Computed values

orthorhombic Fe-W-Co-Ni compound FeWCoNi (Cmme)
functional: PBEsol
ΔEf: -0.06 eV/atom

trigonal ordered InSe₀.₇₅S₀.₂₅ (P3m1)
functional: PBE+D3(BJ)
Hill shear modulus: 15.11 GPa
E_Hill: 38.57 GPa
c11: 66.38 GPa
c12: 22.23 GPa

monoclinic W₂MoSi₆ (tungsten molybdenum silicide) (C2/m), (100) surface plane, film 11.8 angstroms in thickness
functional: PBE
N(E) within ~0.2 eV of EF: 0.336 states/eV per atom

SiGe (Cm), B substituting for Si (site 4 of 5), 1 in 15
functional: rev-vdW-DF2
remark: doubtful
ΔE_sub: 0.74 eV